First-principles data

## MoNb2N3 (space group Cm)
PET-OMAD-S (machine-learned potential) results
ΔHf: -1.10 eV atom⁻¹